DFT results

HSE run on LiAgMn2O4 (space group P2/m), spins ferromagnetic finished: net magnetic moment = 1.00 μB per atom
r²SCAN run on Cd4 Co1 O5 (space group C2/m, No. 12) finished: net magnetic moment = 0.00 μB per atom
RPBE run on Pb2RuHfO6 (space group I4/m) finished: net magnetic moment = 0.20 μB per atom
PBE+U run on As2 Cr1 K1 O7 (space group C2, No. 5) finished: net magnetic moment = 0.27 μB per atom